Calculated properties

With DFT-PBEsol, we obtain for Al2Pb [#164] a density of electronic states g(E) within roughly 0.2 eV on either side of the Fermi level of 0.475 states/eV per atom and an average Fermi velocity of 12.08 10⁵ m/s.
Calculations on Co2PtNi2 [#160] ((11-20) in-plane biaxial strain of +2.4%) with DFT-PBEsol yield a cell volume per atom of 12 Å³ per atom.